Calculated properties

At the TPSS level, a neutral vacant Pd site (Va_Pd) in PdS (P-3m1, No. 164) (36-atom supercell at +2% equibiaxial strain parallel to (0001), Pd-rich growth conditions) (remark: doubtful: it includes the strain energy of another functional's geometry) shows a defect formation enthalpy ΔHf of 0.02 eV.